Formula; Space group; System; Functional; Remark; Relaxed ΔW_sep per B atom (bulk-to-surface E_seg, negative if embrittling) [eV]; Change in relaxed work of separation ΔW_sep/W_sep,0 relative to the pure crystal [%]; Relaxed cleavage energy (sum over both faces) [J/m2]
hexagonal TaN (tantalum nitride); P-6m2; (10-10) cleavage with B replacing N atoms at the fracture plane, WC-type structure, 2.95 B per nm² or 1 per 4 primitive cells of the plane, neutral cell, cut between atomic planes 1.70 Å apart, with N outermost on one side and Ta on the other; r2SCAN+rVV10 on r2SCAN geometries; "not checked against measurements; r2SCAN probably overstates the clean faces' magnetism; the clean faces are a reconstruction, which may need heat to form"; -0.10; -0.9; 4.89
cubic TiN (titanium nitride); Fm-3m; (100) cleavage with B replacing N atoms at the fracture plane, 2.79 B per nm² or 1 per 4 primitive cells of the plane, neutral cell, cut between atomic planes 2.12 Å apart, with Ti and N outermost on both sides; RPBE on rescaled r2SCAN geometries; not checked against measurements; 0.12; 2.5; 2.10